Crystal	Case	Theory	Remark	Result
bare W(110)	reaction MoCp2H2 → C10H11Mo* + H* (by C-H scission; MoCp2H2 = bis(cyclopentadienyl)dihydridomolybdenum) at a full inhibitor layer of (dimethylamino)trimethylsilane (bound by SiMe3(NMe2) → SiC5H14N* + ½ H2; 2.0 per nm²), 1.48 nm² cell, gas at 10 Pa	transition-state theory on rev-vdW-DF2//r2SCAN+rVV10	not checked against measurements; from a constrained structure, not a true saddle; other bonds change too; the inhibitors move aside, over an unknown barrier; the top may be a constrained point on the way into the layer; with estimated vibrations	log10 of the site-normalised net rate (s⁻¹) at 150 °C, parallel reactions not considered -19.9; log10 of the site-normalised net rate (s⁻¹) at 250 °C, parallel reactions not considered -16.3; log10 of the site-normalised net rate (s⁻¹) at 350 °C, parallel reactions not considered -13.7
a-InGaZnO4 (low density, 5.53 g/cc)	Zn atom (bonded to 4 O; 2.37 Å from the defect) at an O vacancy holding one H (charge -1; as H on metal; the missing O was bonded to 1 Ga and 2 Zn; nearest metals Ga at 1.6 Å, Zn at 2.4 Å, Zn at 2.8 Å, Zn at 3.3 Å and Ga at 3.3 Å)	DFT (r2SCAN)	not checked against measurements; a learned potential made the glass; metals trap two of the electrons, and in HSE06 such forms are almost never as stable as charge +1; without the cell's charged background, about 0.2 eV higher per unit of positive charge; with the core hole its sign may differ	Zn 1s BE shift (initial state only) vs. mean Zn BE of the defect-free film 0.10 eV; initial-state contribution to the Zn 1s binding energy shift, referenced to the same atom with no defect present 0.30 eV